First-principles data

the reaction Ir(EtCp)(cod)* → Ir(EtCp)* + cod* on Ir(111) precovered with 5.6 CO per nm², 1.61 nm² cell, cod: 1,5-cyclooctadiene by r²SCAN+rVV10//rev-vdW-DF2 (remark: the same calculation in rev-vdW-DF2 missed its lab check on clean surfaces' barriers; the barrier may be too high, as the path starts above the reactants' lowest state; DFT didn't follow the whole path) => energy barrier for the surface reaction from the adsorbed initial state 2.11 eV, saddle-point energy with respect to the gaseous reactant 0.33 eV
CH3CC(ads) → CH2CC(ads) + H(ads) on Al/Cu-terminated η2-CuAl(001) in the b < c < a axis setting by RPBE//rev-vdW-DF2 => energy barrier for the surface reaction from the adsorbed initial state 1.76 eV
reaction Rh(hfac)(CO)2* → Rh(hfac)(CO)* + CO* on Rh(111) precovered with 5.7 NH per nm², 1.57 nm² cell, hfac: hexafluoroacetylacetonate by r²SCAN+rVV10//rev-vdW-DF2 (remark: the same calculation in rev-vdW-DF2 missed its lab check on clean surfaces' barriers; the slab's lower magnetic state isn't used) => energy barrier for the surface reaction from the adsorbed initial state 0.34 eV, saddle-point energy with respect to the gaseous reactant -3.01 eV, TS energy shift, covered minus clean surface, gas-referenced 0.80 eV
N2O(ads) → N2(ads) + O(ads) on Ru(0001) with 2.9 nm⁻² of preadsorbed trimethylenemethane, 1.02 nm² cell, tmm: trimethylenemethane by rev-vdW-DF2 (remark: this method missed its lab check on clean surfaces' barriers; the saddle has no imaginary mode on a rigid slab; the saddle is mainly another motion than the bond's breaking) => energy barrier for the surface reaction from the adsorbed initial state 0.27 eV, transition-state energy relative to the separately adsorbed products 2.79 eV, saddle-point energy with respect to the gaseous reactant -0.81 eV, TS energy shift, covered minus clean surface, gas-referenced 0.40 eV
decomposition of Al(C2H5)3* to Al(C2H5)2* + C2H5* on amidinate-covered Al/Ni-terminated NiAl(110) at 1.2 iPr-amd/nm², 1.64 nm² cell, iPr-amd: N,N'-diisopropylacetamidinate by optB88-vdW//rev-vdW-DF2 (remark: the same calculation in rev-vdW-DF2 missed its lab check on clean surfaces' barriers; the layer rearranges into a higher form than its reference, and a lower one may exist; an earlier saddle may be higher) => energy barrier for the surface reaction from the adsorbed initial state 0.47 eV
scission of surface-bound Ru(CH3)Cl3 into surface-bound RuCl3 and CH3 on the Al/Ru termination of RuAl(110) by optB88-vdW//rev-vdW-DF2 (remark: the same calculation in rev-vdW-DF2 missed its lab check) => energy barrier for the surface reaction from the adsorbed initial state 0.70 eV
the reaction HCOOH* → HCOO* + H* on Mo(110) precovered with 6.2 O per nm², 1.12 nm² cell by RPBE//rev-vdW-DF2 (remark: the barrier may be too high, as the path starts above the reactants' lowest state) => energy barrier for the surface reaction from the adsorbed initial state 0.30 eV
reaction SiHCl3* → SiHCl2* + Cl* on Si-terminated tetragonal MoSi2(112) precovered with 3.6 (Cp) per nm², periodic surface cell of 1.65 square nanometres by rev-vdW-DF2 (remark: this method missed its lab check on clean surfaces' barriers; the barrier may be too high, as the path starts above the reactants' lowest state; the layer rearranges into a higher form than its reference, and a lower one may exist; the search may have missed a lower arrangement of the layer; DFT didn't follow the whole path) => energy barrier for the surface reaction from the adsorbed initial state 1.81 eV, saddle-point energy with respect to the gaseous reactant 1.47 eV